[DFT (r2SCAN)] intermetallic CaHg₂ in P6/mmm, (11-20) face, 12.2 Å thick film: WF = 3.89 eV
[hybrid DFT (HSE06)] Ti₂WSi₂ (titanium tungsten silicide) in P4/mbm, (100) face, 9.7 Å thick film (remark: doubtful: it includes the strain energy of another functional's geometry): γ_surf = 2.91 J m⁻²
[DFT (r2SCAN)] Mg₃Zn₄O₇ (magnesium zinc oxide) in R3, neutral oxygen vacancy (VO) (site 3 of 3), 28-atom cell, μ_i = μ_i(pure element): formation enthalpy = 5.24 eV
[DFT (PBEsol)] CsPbTlBr₆ (cesium lead thallium bromide) in P312, (11-20) face, 3.8 Å thick film: γ_surf = 0.10 J m⁻²
[DFT (r2SCAN)] Ba₃Zn₂P₄ (barium zinc phosphide) in C2/m, zinc-site silver (AgZn), 1 out of 8: lattice parameter a = 16.70 angstrom, b-axis length = 4.347 angstrom, unit-cell parameter c = 7.053 angstrom, ⟨d_NN⟩ (dopant site, 4-fold coordination) = 2.658 angstrom, relative change in volume per atom = 0.599 %
[DFT (r2SCAN)] InAl₂P₂Sb in I-4m2, (100) face, 4.1 Å thick film: γ_surf = 0.60 J m⁻²
[SCAN] Cs2SnPbSe6 in P1 (remark: doubtful: it includes the strain energy of another functional's geometry): ΔE_f = -0.67 eV atom⁻¹
[r2SCAN-L] ordered PbSe₀.₅Te₀.₅ in Pmm2, selenium-site bismuth (BiSe), 1 out of 8 (remark: doubtful: it includes the strain energy of another functional's geometry): substitution energy = 1.99 eV
[DFT (r2SCAN)] intermetallic Ta₅W₄Al in P4/mmm, (110) face, 4.6 Å thick film: mean nearest-neighbour distance = 2.633 angstrom, z_max − z_min of the slab's atomic positions = 3.196 angstrom, shortest interatomic distance d_min = 2.583 angstrom
[DFT (LDA)] Rb₂PdH₂ (rubidium palladium hydride) in I4/mmm: computed E_g (direct) = 1.121 eV
[v2-sregTM] YCoSb₂ (yttrium cobalt antimonide) in P4/nmm, (100) face, 8.5 Å thick film: density of electronic states g(E) within roughly 0.2 eV on either side of the Fermi level = 0.522 states/eV per atom, near-E_F spin polarization = 7.93 %, maximum local spin moment = 1.050 μB
[GW (G₀W₀@HSE06)] ordered Ba₀.₂₅Sr₀.₇₅O in Amm2: computed bandgap = 3.94 eV